{"compound": "V on Pd's site in amorphous Pd80Si20", "system": "mean over sites", "method": "PBEsol on r2SCAN geometries", "remark": "the same calculation in r2SCAN missed its lab check; a learned potential made the glass; some hops differ from the host atom's; only 2 sites gave a value; sites were chosen for an easy hop of the host's atom", "activation energy of the vacancy hop relative to Pd's own (barrier difference less binding) [eV]": 0.11}